Computed values

an isolated pair of neutral Ca and Ti atoms, lowest electronic state found, the interaction energy over the bare nuclei's repulsion; scalar-relativistic r2SCAN (remark: not checked against measurements; r2SCAN's free Ti atom has a configuration that isn't the lowest in CCSD(T)); Coulomb screening factor for atoms 1.4 Å apart 0.00331; Coulomb screening factor for atoms 1.5 Å apart 0.00229; Coulomb screening factor for atoms 1.6 Å apart 0.00158; Coulomb screening factor for atoms 1.8 Å apart 0.000692; Coulomb screening factor for atoms 2 Å apart 0.000245; Coulomb screening factor for atoms 2.2 Å apart -4.52e-06
isolated system of one neutral sodium atom and one neutral technetium atom, screened-to-unscreened ratio of the internuclear potential, for the lowest state found; scalar-relativistic r2SCAN (remark: not checked against measurements; r2SCAN's free Tc atom has a configuration that isn't the lowest in CCSD(T)); Coulomb screening factor for atoms 2.4 Å apart -0.000162
isolated system of one neutral lutetium atom and one neutral osmium atom, screened-to-unscreened ratio of the internuclear potential, for the lowest state found; scalar-relativistic r2SCAN (remark: not checked against measurements; lacks spin-orbit coupling, which matters here); Coulomb screening factor for atoms 1.1 Å apart 0.00217; Coulomb screening factor for atoms 1.2 Å apart 0.00141; Coulomb screening factor for atoms 1.3 Å apart 0.000894; Coulomb screening factor for atoms 1.4 Å apart 0.000545; Coulomb screening factor for atoms 1.5 Å apart 0.000311; Coulomb screening factor for atoms 1.6 Å apart 0.000157
isolated system of one neutral sodium atom and one neutral calcium atom, screened-to-unscreened ratio of the internuclear potential, for the lowest state found; scalar-relativistic r2SCAN (remark: not checked against measurements); Coulomb screening factor for atoms 0.4 Å apart 0.131; Coulomb screening factor for atoms 0.45 Å apart 0.108; Coulomb screening factor for atoms 0.5 Å apart 0.0881; Coulomb screening factor for atoms 0.6 Å apart 0.0597; Coulomb screening factor for atoms 0.7 Å apart 0.0425; Coulomb screening factor for atoms 0.8 Å apart 0.0319